HgBiAs (mercury bismuth arsenide) (R3m), (11-20) surface, 8.0 Å thick by r²SCAN → E_vac − E_VBM 4.53 eV
intermetallic Y4PdNi (C2/c), (001) surface, 7.7 Å thick by r2SCAN+rVV10 → surface energy 1.24 J m-2
orthorhombic Cu2GeSe3 (Imm2), Sn_Ge, 1/5 substitution by HISS (remark: doubtful: the average over energy may be far from the value at the Fermi level itself, and can even change the other way) → average DOS within approximately ±0.4 eV of the Fermi level 0.022 states/eV per atom
HfTiIr4Zn2 (P4/mmm), neutral Ti-on-Ir antisite, 32-atom cell by PBEsol → average DOS within approximately ±0.4 eV of the Fermi level 0.361 states/eV per atom
intermetallic Ti3Sn (Pm-3m) by optB86b-vdW → average DOS within approximately ±0.4 eV of the Fermi level 1.524 states/eV per atom
Ca2VO4, (010) film, about 14 Å thick (on the ordered crystal's own axes), with Pb for the outermost Ca by HSE06 → magnetic moment per atom 0.14 μB per atom
KInGe2O6 (C2/c), (001) surface, 5.4 Å thick by r2SCAN+D3(BJ)-ATM → computed lowest direct bandgap 1.539 eV
Sc2GaAl2N5 (scandium gallium aluminum nitride) (R3m), neutral V_Al (site 1 of 2), 40-atom supercell by LDA → net spin magnetization integrated over the cell 0.992 μB, maximum atom-resolved spin moment 0.307 μB
intermetallic PdCuZnAl (F-43m), (110) surface, 10.6 Å thick by r²SCAN → average distance from each atom to its closest neighbor 2.552 Å, height difference between the highest and lowest nuclei in the film 8.620 Å, shortest nearest-neighbor distance 2.515 Å
intermetallic IrPt2Zn (Cmmm), neutral V_Pt, 32-atom cell, μ_i = μ_i(pure element) by PET-OMAD-S (machine-learned potential) → defect formation enthalpy ΔH_f 1.88 eV
SrAgGe3 (strontium silver germanide) (I4mm), (100) surface, 6.8 Å thick by r²SCAN → workfunction 3.89 eV
intermetallic TiNiCu2 (P21/m), (010) surface, 3.8 Å thick by LDA → average DOS within approximately ±0.2 eV of the Fermi level 0.696 states/eV per atom